hexagonal ordered PdSe0.5Te0.5 in P-6m2, under biaxial strain of +2% in the (0001) plane, other dimensions fixed
functional: DFT-LDA
density of states within about 0.2 eV of the Fermi energy: 0.587 states/eV per atom

rock-salt ZrN in Fm-3m, +2.4% biaxial strain in the (001) plane, other dimensions held
functional: rSCAN
density of states within about 0.2 eV of the Fermi energy: 0.340 states/eV per atom
mean magnitude of the group velocity on the Fermi surface: 9.967 10⁵ m/s
strain energy Es: 25.92 meV per atom
half-trace of the in-plane stress tensor (compression negative): 13.81 GPa

PtPd3SiGe3 in Pm, +2% biaxial strain in the (001) plane
functional: MS2
density of states within about 0.2 eV of the Fermi energy: 0.256 states/eV per atom

hexagonal TiTaAlC in P-6m2, at p = 8 GPa
functional: PBEsol+SOC
density of states within about 0.2 eV of the Fermi energy: 0.327 states/eV per atom

Ti3Se5Te in P3m1, on the lattice of Hf3Se5Te
functional: PBE+D3(BJ)
remark: doubtful
density of states within about 0.2 eV of the Fermi energy: 0.303 states/eV per atom

monoclinic Rh2AgCu3 in Pm
functional: DFT (PBE)
density of states within about 0.2 eV of the Fermi energy: 0.879 states/eV per atom

trigonal RuZrTiN3 in P3m1
functional: DFT-LDA
density of states within about 0.2 eV of the Fermi energy: 0.387 states/eV per atom

WNbS2Te2, nanosheet
functional: DFT (PBE)
density of states within about 0.2 eV of the Fermi energy: 0.602 states/eV per atom